Calculated properties

| Compound | System | Functional | Remark | Result |
|---|---|---|---|---|
| amorphous In-Zn-O with In:Zn = 1:1 | O atom (bonded to 1 In and 3 Zn; 2.93 Å from the defect) at an O vacancy holding one H (charge +1; as H on metal; the missing O was bonded to 1 In and 2 Zn; nearest metals Zn at 1.8 Å, Zn at 1.9 Å, In at 2.4 Å, In at 3.4 Å and Zn at 3.5 Å) | LAK on r2SCAN geometries | such values missed their lab check; a learned potential made the glass | quadrupole coupling C_Q of ¹⁷O -1.67 MHz |
| amorphous Ga-Zn oxide (Ga:Zn = 1:2) | O atom (bonded to 1 Ga and 2 Zn; 2.47 Å from the defect) at interstitial H (charge -1; as H on metal; nearest metals Zn at 1.6 Å, Zn at 1.7 Å, Zn at 2.0 Å, Zn at 2.7 Å and Zn at 3.4 Å) | r2SCAN | such values missed their lab check; a learned potential made the glass; usually not the lowest form at this charge | quadrupole coupling C_Q of ¹⁷O 4.79 MHz; field-gradient asymmetry η 0.38 |
| amorphous In-Ga-O with In:Ga = 2:1 | O atom (bonded to 2 In and 1 Ga; 3.43 Å from the defect) at interstitial H (charge +1; as a hydroxyl; nearest metals In at 2.5 Å, In at 2.6 Å, Ga at 2.6 Å, In at 3.0 Å and In at 3.3 Å) | r2SCAN | such values missed their lab check; a learned potential made the glass | quadrupole coupling C_Q of ¹⁷O 5.43 MHz; field-gradient asymmetry η 0.56 |
| non-crystalline In–Ga–Zn oxide with [In]:[Ga]:[Zn] = 1:2:1 | O atom (bonded to 1 In and 2 Ga; to 2 In and 2 Ga without the defect; 3.71 Å from the defect) at interstitial H (charge -1; as a hydroxyl; nearest metals Ga at 2.4 Å, Ga at 2.4 Å, In at 2.8 Å, Ga at 2.9 Å and Ga at 3.0 Å) | LAK on r2SCAN geometries | such values missed their lab check; a learned potential made the glass; it may ionize in a larger cell; metals trap two of the electrons, and in HSE06 such forms are almost never as stable as charge +1; includes a lasting rearrangement of the glass | quadrupole coupling C_Q of ¹⁷O 4.70 MHz |
| amorphous In-Ga-O with In:Ga = 3:1 | O atom (bonded to 3 In at 2.11 to 2.14 Å), quenched sample no. 5, free of defects | r2SCAN | such values missed their lab check; a learned potential made the glass | quadrupole coupling C_Q of ¹⁷O 4.23 MHz; field-gradient asymmetry η 0.24 |
| amorphous In-Ga oxide (In:Ga = 1:1) | O atom (bonded to 3 Ga at 1.90 to 1.98 Å), defect-free, quenched sample 6 | r2SCAN | such values missed their lab check; a learned potential made the glass | quadrupole coupling C_Q of ¹⁷O 3.83 MHz; field-gradient asymmetry η 0.62 |
| amorphous In-Ga-O with In:Ga = 1:5 | O atom (bonded to 3 Ga; 2.64 Å from the defect) at an O vacancy with two H 3.9 and 4.1 Å away (charge 0; as two H on metals; the missing O was bonded to 3 Ga; the metals nearest to the vacant site are Ga at 2.1 Å, Ga at 2.1 Å, Ga at 2.8 Å, Ga at 2.9 Å and Ga at 2.9 Å) | r2SCAN | such values missed their lab check; a learned potential made the glass; includes a lasting rearrangement of the glass | quadrupole coupling C_Q of ¹⁷O 4.63 MHz; field-gradient asymmetry η 0.85 |
| amorphous Ga-Zn-O with Ga:Zn = 1:1 | O atom (bonded to 1 Ga and 2 Zn at 1.80 to 1.94 Å), quenched sample no. 8, free of defects | HSE06 on r2SCAN geometries | such values missed their lab check; a learned potential made the glass | quadrupole coupling C_Q of ¹⁷O 4.28 MHz |
| non-crystalline In–Ga–Zn oxide with [In]:[Ga]:[Zn] = 1:1:2 | O atom (of a hydroxyl; neighbours Zn at 1.99 Å (which has 4 O), In at 2.27 Å (6 O), In at 2.36 Å (6 O); H at 0.967 Å; 0.97 Å from the defect) at interstitial H (charge +1; as a hydroxyl; nearest metals Zn at 2.4 Å, In at 2.6 Å, In at 2.7 Å, Zn at 2.9 Å and Zn at 3.0 Å) | LAK on r2SCAN geometries | such values missed their lab check; a learned potential made the glass | quadrupole coupling C_Q of ¹⁷O -7.14 MHz; field-gradient asymmetry η 0.20 |
| amorphous In-Ga-Zn oxide (In:Ga:Zn = 4:1:1) | O atom (bonded to 3 In and 1 Zn; 2.83 Å from the defect) at interstitial H (charge -1; as a hydroxyl; nearest metals Zn at 2.5 Å, In at 2.5 Å, In at 2.7 Å, In at 2.8 Å and In at 3.0 Å) | LAK on r2SCAN geometries | such values missed their lab check; a learned potential made the glass; metals trap two of the electrons, and in HSE06 such forms are almost never as stable as charge +1; includes a lasting rearrangement of the glass; the sign means little, as η is near 1 | quadrupole coupling C_Q of ¹⁷O 2.19 MHz |
| amorphous In-Zn-O with In:Zn = 1:2 | O atom (bonded to 5 Zn at 2.01 to 2.20 Å), quenched sample no. 3, free of defects | HSE06 on r2SCAN geometries | such values missed their lab check; a learned potential made the glass | quadrupole coupling C_Q of ¹⁷O 2.61 MHz |
| amorphous In-Ga-Zn oxide (In:Ga:Zn = 2:1:2) | O atom (bonded to 1 Ga and 2 Zn at 1.91 to 1.97 Å), defect-free, quenched sample 6 | HSE06 on r2SCAN geometries | such values missed their lab check; a learned potential made the glass | quadrupole coupling C_Q of ¹⁷O -1.95 MHz |